* cobalt cadmium boride CoCdB2 [Amm2, orthorhombic], at 2.5 GPa: PBEsol lattice constant a 2.932 Å, lattice constant b 2.716 Å, lattice constant c 10.56 Å, density 7.622 g/cm³, mean distance to the nearest neighbour 2.008 Å, shortest distance from Cd to its first shell of neighbours 2.639 Å
* ordered PdGe0.5Si0.5 [Pmn21, orthorhombic], -0.75% uniaxial strain along [001]: PBEsol volume 15.2 Å³ per atom
* rubidium scandium oxide RbScO2 [P63/mmc, hexagonal], -1.5% biaxial strain in the (0001) plane: PBE lattice constant a 3.236 Å, lattice constant c 12.95 Å, density 4.595 g/cm³, mean distance to the nearest neighbour 2.335 Å, shortest distance from O to its first shell of neighbours 2.166 Å, longest distance from O to its first shell of neighbours 2.166 Å [experiment: unstrained RbScO2 (β, P63/mmc): a = 3.25, c = 12.79 Å (X-ray diffraction)]
* H-phase AlCTi2, at 6 GPa: LDA (VWN) density of states within about 0.2 eV of the Fermi level 0.349 states/eV per atom